Relaxed structures from a DFT study of SiH3CH3 adsorbed on Si-terminated Mo3Si(110) precovered with 11.1 C per nm²

They can include metastable forms and reference structures, such as a clean host or a free molecule. Learned potentials proposed many of the starting structures, and made any amorphous part.

A slab (C16H6Mo48Si25), relaxed in rev-vdW-DF2 with the first 32 atoms held:
95
Lattice="11.9807 0 0 -3.9936 11.2955 0 0 0 25" pbc="T T F"
Si 5.99 0 6
Si 9.984 1.412 6
Si 1.997 2.824 6
Si 5.99 4.236 6
Si -1.997 5.648 6
Si 1.997 7.06 6
Si 5.99 8.472 6
Si -1.997 9.884 6
Mo 0.499 0.706 6.865
Mo 3.494 0.706 6.865
Mo -0.499 3.53 6.865
Mo 8.486 3.53 6.865
Mo 4.493 6.354 6.865
Mo 7.488 6.354 6.865
Mo 0.499 9.178 6.865
Mo 3.494 9.178 6.865
Mo 7.987 0.706 7.729
Mo 5.99 2.118 7.729
Mo 3.994 3.53 7.729
Mo 1.997 4.942 7.729
Mo 0 6.354 7.729
Mo -1.997 7.766 7.729
Mo 7.987 9.178 7.729
Mo 5.99 10.589 7.729
Mo 1.498 2.118 8.594
Mo 10.483 2.118 8.594
Mo 6.489 4.942 8.594
Mo 9.485 4.942 8.594
Mo 2.496 7.766 8.594
Mo 5.491 7.766 8.594
Mo -1.498 10.589 8.594
Mo 1.498 10.589 8.594
Si -0.067 8.495 9.232
Si 0.036 4.274 9.388
Si 3.977 5.637 9.437
Si 8 7.1 9.449
Si 3.996 9.923 9.388
Si 7.96 11.292 9.383
Si 7.956 2.881 9.492
Si 4.014 1.38 9.571
Mo 9.369 0.685 10.349
Mo 2.549 3.487 10.328
Mo 6.535 0.868 10.354
Mo 5.495 3.544 10.442
Mo -2.672 9.216 10.408
Mo 6.418 9.297 10.371
Mo 1.386 6.357 10.519
Mo -1.505 6.544 10.469
C 2.362 9.773 10.637
Mo 10.064 3.459 10.989
Mo 5.982 6.46 11.038
Mo 3.844 7.838 11.03
Mo 0.175 10.329 11.004
Mo 0.035 2.009 11.067
C 0.093 8.061 11.064
Mo 1.986 0.529 11.19
Mo 8.119 5.068 11.224
Mo 0.34 4.624 12.015
Mo 3.436 4.889 12.15
C -1.666 5.253 12.149
Mo 3.937 10.526 12.097
C 10.098 1.594 12.184
Mo 7.133 10.836 12.225
Mo 4.588 1.757 12.317
Mo 8.013 2.328 12.408
C 2.711 6.823 12.381
Mo 8.229 7.831 12.37
Mo 1.662 8.579 12.4
C -2.949 10.085 12.43
C 6.582 0.864 12.45
C 5.06 3.803 12.697
Si 1.944 2.719 12.838
Mo -0.715 7.282 12.852
Si 5.669 8.604 12.85
C 2.766 1.118 13.224
Si 6.305 5.069 13.246
C 6.357 6.942 13.181
C -0.065 9.517 13.217
C 7.931 4.244 13.361
Si -1.493 10.603 13.415
Si 1.405 10.897 13.419
Si 9.152 5.599 13.543
C 1.863 4.402 13.58
C 5.549 10.314 13.583
Si 1.482 6.202 13.742
C -2.519 7.398 13.845
Si 9.343 0.802 13.886
H 0.144 1.256 15.142
H -2.013 10.158 15.313
H 7.707 9.62 15.99
C 0.5 1.022 16.158
H 1.396 1.631 16.349
Si -3.116 10.493 16.324
H -0.286 1.323 16.866
H -2.554 10.15 17.662

A slab (C16H6Mo48Si25), relaxed in rev-vdW-DF2 with the first 32 atoms held:
95
Lattice="11.9807 0 0 -3.9936 11.2955 0 0 0 25" pbc="T T F"
Si 5.99 0 6
Si 9.984 1.412 6
Si 1.997 2.824 6
Si 5.99 4.236 6
Si -1.997 5.648 6
Si 1.997 7.06 6
Si 5.99 8.472 6
Si -1.997 9.884 6
Mo 0.499 0.706 6.865
Mo 3.494 0.706 6.865
Mo -0.499 3.53 6.865
Mo 8.486 3.53 6.865
Mo 4.493 6.354 6.865
Mo 7.488 6.354 6.865
Mo 0.499 9.178 6.865
Mo 3.494 9.178 6.865
Mo 7.987 0.706 7.729
Mo 5.99 2.118 7.729
Mo 3.994 3.53 7.729
Mo 1.997 4.942 7.729
Mo 0 6.354 7.729
Mo -1.997 7.766 7.729
Mo 7.987 9.178 7.729
Mo 5.99 10.589 7.729
Mo 1.498 2.118 8.594
Mo 10.483 2.118 8.594
Mo 6.489 4.942 8.594
Mo 9.485 4.942 8.594
Mo 2.496 7.766 8.594
Mo 5.491 7.766 8.594
Mo -1.498 10.589 8.594
Mo 1.498 10.589 8.594
Si 0.022 8.462 9.291
Si 0.008 4.251 9.396
Si 3.996 5.666 9.449
Si 3.978 9.92 9.444
Si 7.984 11.262 9.441
Si 4.023 1.403 9.499
Si 7.974 2.862 9.513
Si 7.999 7.14 9.513
Mo 9.454 0.694 10.347
Mo 2.509 3.578 10.32
Mo 1.44 6.262 10.289
Mo -1.411 6.502 10.325
Mo 5.49 3.55 10.437
Mo 6.377 9.309 10.409
Mo 6.63 0.756 10.512
Mo -2.571 9.133 10.588
Mo 3.625 7.892 11.023
Mo 0.234 10.339 10.966
Mo 0.069 2.157 11.083
Mo 10.101 3.597 11.055
Mo 5.899 6.491 11.064
Mo 2.053 0.601 11.166
Mo 8.005 5.056 11.171
C -0.564 8.321 11.175
C 2.489 9.86 11.168
Mo 4.465 1.856 12.117
Mo 3.463 5.043 12.128
C -1.825 5.426 12.131
C 10.143 1.671 12.162
Mo 0.377 5.044 12.214
Mo 7.398 11.022 12.182
Mo 8.024 2.243 12.286
Mo 1.278 8.18 12.455
C -2.731 10.154 12.475
Mo 4.326 10.389 12.46
C 6.19 9.393 12.601
C 4.912 3.748 12.677
Mo 7.723 8.024 12.652
Si 1.855 2.794 12.849
Mo -1.312 7.308 12.871
Si 1.847 11.065 12.892
C 3.084 7.076 13.046
C 2.782 1.258 13.213
Si 6.184 4.931 13.197
Si 4.731 7.945 13.249
C 0.391 9.914 13.186
C 7.822 4.185 13.27
C 6.099 6.757 13.257
Si -1.238 10.744 13.386
C 2.038 4.42 13.604
Si 8.899 5.598 13.56
H 5.259 1.174 13.661
C 0.371 6.748 13.695
Si 10.119 0.939 13.95
H 7.268 2.046 13.98
C 8.985 7.366 14.042
H 4.186 9.363 14.032
Si 1.99 6.108 14.25
Si 7.867 0.594 14.381
H 6.105 0.415 16.127
C 7.203 0.477 16.134
H 3.61 10.867 16.613
H 7.508 1.357 16.717

A slab (C16H6Mo48Si25), relaxed in rev-vdW-DF2 with the first 32 atoms held:
95
Lattice="11.9807 0 0 -3.9936 11.2955 0 0 0 25" pbc="T T F"
Si 5.99 0 6
Si 9.984 1.412 6
Si 1.997 2.824 6
Si 5.99 4.236 6
Si -1.997 5.648 6
Si 1.997 7.06 6
Si 5.99 8.472 6
Si -1.997 9.884 6
Mo 0.499 0.706 6.865
Mo 3.494 0.706 6.865
Mo -0.499 3.53 6.865
Mo 8.486 3.53 6.865
Mo 4.493 6.354 6.865
Mo 7.488 6.354 6.865
Mo 0.499 9.178 6.865
Mo 3.494 9.178 6.865
Mo 7.987 0.706 7.729
Mo 5.99 2.118 7.729
Mo 3.994 3.53 7.729
Mo 1.997 4.942 7.729
Mo 0 6.354 7.729
Mo -1.997 7.766 7.729
Mo 7.987 9.178 7.729
Mo 5.99 10.589 7.729
Mo 1.498 2.118 8.594
Mo 10.483 2.118 8.594
Mo 6.489 4.942 8.594
Mo 9.485 4.942 8.594
Mo 2.496 7.766 8.594
Mo 5.491 7.766 8.594
Mo -1.498 10.589 8.594
Mo 1.498 10.589 8.594
Si 0.017 4.265 9.376
Si 3.975 5.652 9.416
Si -0.03 8.466 9.369
Si 3.967 9.919 9.388
Si -3.987 11.276 9.403
Si 4.025 1.417 9.513
Si 7.934 2.858 9.485
Si 7.999 7.108 9.481
Mo 9.385 0.628 10.332
Mo 2.497 3.567 10.321
Mo 6.565 0.828 10.41
Mo 5.459 3.546 10.427
Mo 1.383 6.363 10.424
Mo 6.411 9.307 10.367
Mo -1.503 6.552 10.494
Mo -2.551 9.196 10.493
C 2.345 9.885 10.737
Mo 10.043 3.363 10.95
Mo 5.939 6.418 11.045
Mo 3.832 7.875 11.015
Mo 0.162 10.431 10.981
Mo 0.047 2.012 11.072
Mo 2.062 0.676 11.184
Mo 8.084 5.014 11.218
Mo 0.243 4.721 12
C 10.162 5.091 12.024
Mo 3.363 4.978 12.139
C 0.105 6.934 12.059
C 10.107 1.53 12.163
Mo 8.147 7.685 12.246
Mo 7.292 10.799 12.205
Mo 4.658 1.933 12.313
C 2.677 6.89 12.317
Mo 3.826 10.527 12.306
Mo 8.028 2.269 12.405
Mo 1.624 8.648 12.392
C -2.664 10.219 12.425
C 6.428 0.863 12.538
C 5.006 3.957 12.72
Mo -1.14 8.361 12.739
Si 1.851 2.877 12.831
Si 5.665 8.585 12.825
C 6.307 6.926 13.186
C 0.215 10.014 13.172
C 2.838 1.433 13.271
C 7.936 4.205 13.345
Si 6.336 5.083 13.296
C 5.684 10.3 13.501
Si -1.313 10.959 13.466
C 1.764 4.56 13.562
Si 9.246 5.512 13.55
C -2.548 7.334 13.74
Si 1.52 6.362 13.813
Si 9.427 0.774 13.882
Si 1.809 10.913 13.905
H 0.103 1.63 15.212
H -1.908 10.619 15.379
C 0.565 1.471 16.2
H 7.878 10.034 16.191
H 1.451 2.118 16.273
Si -2.97 10.97 16.434
H -0.163 1.786 16.962
H -2.331 10.706 17.755

A slab (C16H6Mo48Si25), relaxed in rev-vdW-DF2 with the first 32 atoms held:
95
Lattice="11.9807 0 0 -3.9936 11.2955 0 0 0 25" pbc="T T F"
Si 5.99 0 6
Si 9.984 1.412 6
Si 1.997 2.824 6
Si 5.99 4.236 6
Si -1.997 5.648 6
Si 1.997 7.06 6
Si 5.99 8.472 6
Si -1.997 9.884 6
Mo 0.499 0.706 6.865
Mo 3.494 0.706 6.865
Mo -0.499 3.53 6.865
Mo 8.486 3.53 6.865
Mo 4.493 6.354 6.865
Mo 7.488 6.354 6.865
Mo 0.499 9.178 6.865
Mo 3.494 9.178 6.865
Mo 7.987 0.706 7.729
Mo 5.99 2.118 7.729
Mo 3.994 3.53 7.729
Mo 1.997 4.942 7.729
Mo 0 6.354 7.729
Mo -1.997 7.766 7.729
Mo 7.987 9.178 7.729
Mo 5.99 10.589 7.729
Mo 1.498 2.118 8.594
Mo 10.483 2.118 8.594
Mo 6.489 4.942 8.594
Mo 9.485 4.942 8.594
Mo 2.496 7.766 8.594
Mo 5.491 7.766 8.594
Mo -1.498 10.589 8.594
Mo 1.498 10.589 8.594
Si 0.052 8.433 9.287
Si 0 0.004 9.402
Si 0.01 4.257 9.415
Si 4.018 5.644 9.447
Si 7.992 7.101 9.45
Si 3.962 9.909 9.396
Si 7.993 2.903 9.501
Si 4.003 1.346 9.614
Mo 9.396 0.738 10.309
Mo 6.534 0.879 10.283
Mo 2.52 3.511 10.321
Mo 6.418 9.349 10.319
Mo 1.514 6.214 10.403
Mo -1.415 6.474 10.374
Mo -2.598 9.129 10.448
Mo 5.513 3.51 10.463
Mo 0.063 2.077 11.101
Mo 10.116 3.555 11.073
Mo 5.903 6.528 11.106
Mo 0.215 10.195 11.061
Mo 2.007 0.464 11.202
Mo 8.029 5.086 11.163
Mo 3.692 7.924 11.172
C -0.58 8.215 11.167
C 2.282 9.544 11.847
Mo 3.566 4.811 12.108
Mo 4.037 10.588 12.057
C 10.08 1.633 12.171
C -1.803 5.343 12.174
Mo 7.138 10.89 12.208
Mo 4.601 1.495 12.312
Mo 0.429 4.929 12.277
Mo 7.971 7.92 12.315
C 6.631 0.834 12.399
Mo 7.991 2.338 12.375
C -2.981 10.092 12.405
C 2.754 6.664 12.52
Mo 1.177 7.963 12.475
C 5.047 3.365 12.559
Si 5.681 8.685 12.774
Si 1.833 2.541 12.883
Si 6.113 4.812 12.927
Mo -1.231 7.232 13.04
C 2.8 1.013 13.244
C -0.106 9.431 13.343
Si 1.475 10.557 13.321
C 7.777 4.175 13.378
Si -1.53 10.527 13.435
Si 8.835 5.618 13.511
C 2.092 4.17 13.575
C 5.55 10.384 13.561
Si 9.383 0.874 13.903
C 0.323 6.423 13.881
C 8.916 7.412 13.936
Si 2.03 5.862 14.221
H 5.174 6.998 14.988
H 4.265 8.26 15.868
C 4.978 7.429 15.985
H 7.166 9.17 16.056
H 4.5 6.649 16.597
H 7.569 6.901 16.835
Si 6.576 8.016 16.795
H 6.289 8.445 18.197

A slab (C15Mo48Si24), relaxed in rev-vdW-DF2 with the first 32 atoms held:
87
Lattice="11.9807 0 0 -3.9936 11.2955 0 0 0 25" pbc="T T F"
Si 5.99 0 6
Si 9.984 1.412 6
Si 1.997 2.824 6
Si 5.99 4.236 6
Si -1.997 5.648 6
Si 1.997 7.06 6
Si 5.99 8.472 6
Si -1.997 9.884 6
Mo 0.499 0.706 6.865
Mo 3.494 0.706 6.865
Mo -0.499 3.53 6.865
Mo 8.486 3.53 6.865
Mo 4.493 6.354 6.865
Mo 7.488 6.354 6.865
Mo 0.499 9.178 6.865
Mo 3.494 9.178 6.865
Mo 7.987 0.706 7.729
Mo 5.99 2.118 7.729
Mo 3.994 3.53 7.729
Mo 1.997 4.942 7.729
Mo 0 6.354 7.729
Mo -1.997 7.766 7.729
Mo 7.987 9.178 7.729
Mo 5.99 10.589 7.729
Mo 1.498 2.118 8.594
Mo 10.483 2.118 8.594
Mo 6.489 4.942 8.594
Mo 9.485 4.942 8.594
Mo 2.496 7.766 8.594
Mo 5.491 7.766 8.594
Mo -1.498 10.589 8.594
Mo 1.498 10.589 8.594
Si -0.066 8.494 9.23
Si 0.036 4.276 9.387
Si 3.976 5.638 9.436
Si 7.997 7.097 9.447
Si 3.995 9.923 9.387
Si 7.964 11.29 9.384
Si 7.956 2.879 9.492
Si 4.013 1.379 9.575
Mo 9.374 0.682 10.35
Mo 2.547 3.49 10.325
Mo 6.538 0.868 10.359
Mo 5.493 3.544 10.438
Mo -2.666 9.208 10.405
Mo 6.42 9.297 10.372
Mo 1.385 6.36 10.516
Mo -1.504 6.542 10.468
C 2.36 9.784 10.643
Mo 10.065 3.458 10.987
Mo 5.981 6.457 11.037
Mo 3.845 7.84 11.031
Mo 0.173 10.329 11.005
Mo 0.037 2.009 11.066
C 0.094 8.066 11.064
Mo 1.983 0.526 11.205
Mo 8.117 5.066 11.224
Mo 0.338 4.627 12.011
Mo 3.433 4.891 12.148
C -1.669 5.252 12.148
Mo 3.942 10.53 12.098
C 10.101 1.594 12.183
Mo 7.133 10.839 12.231
Mo 4.582 1.762 12.307
Mo 8.022 2.33 12.415
C 2.711 6.825 12.38
Mo 8.227 7.825 12.363
Mo 1.664 8.582 12.403
C -2.944 10.096 12.414
C 6.59 0.875 12.459
C 5.058 3.811 12.692
Si 1.936 2.728 12.844
Mo -0.718 7.287 12.848
Si 5.672 8.606 12.85
C 2.764 1.132 13.217
Si 6.306 5.068 13.249
C 6.355 6.94 13.175
C -0.072 9.512 13.215
C 7.932 4.243 13.362
Si -1.498 10.613 13.427
Si 1.407 10.899 13.387
Si 9.152 5.598 13.543
C 1.86 4.411 13.578
C 5.55 10.316 13.582
Si 1.478 6.208 13.739
C -2.522 7.397 13.837
Si 9.36 0.805 13.893
